Simulation summary

bare Ag(111) surface, ordered monolayer of the alcohol C12H26O (R-OH → RO* + ½ H2, R = dodecyl), molecules packed at 5.56 per nm², 2 to a cell by BEEF-vdW on rev-vdW-DF2 geometries (remark: this kind of calculation missed its lab check; such changes were mostly too negative) => work-function modification Δϕ due to the coating -0.52 eV